Computed values

1. bare Mo(110) versus amorphous SiO2 with 4.1 OH per nm², initial uptake of MoCl5 after the inhibitor benzenethiol (100 Pa; a full layer wherever it stays), precursor at 10 Pa: transition-state theory on optB88-vdW//r2SCAN+rVV10 (no better than guessing on published processes) (remark: r2SCAN+rVV10 missed its lab check on sticking probabilities; first steps on ideal surfaces, not a film's selectivity; one patch of a glass that a learned potential made; the slab has a lower form; this approach missed its lab check on selectivity; uptake on Mo(110) may be too high; uptake on SiO2 may be too low) log10 of the relative uptake rate on Mo(110) versus SiO₂ at 250 °C 0.0, log10 of the relative uptake rate on Mo(110) versus SiO₂ at 400 °C 0.4, log10 of the relative uptake rate on Mo(110) versus SiO₂ at 550 °C 1.0